compound	system	functional	remark	height of In above the clean surface's top atoms [Å]	displacement of In from the lattice site [Å]	distance from In to the nearest N [Å]	Bader charge of In [e]	largest displacement of a host atom [Å]
indium replacing one tantalum atom 0.9 Å below the nitrogen-terminated (10-11) face of ε-phase TaN	indium relaxes away from the ideal site	rev-vdW-DF2	a host atom moved far off its site	0.15	1.05	2.35	0.35	1.38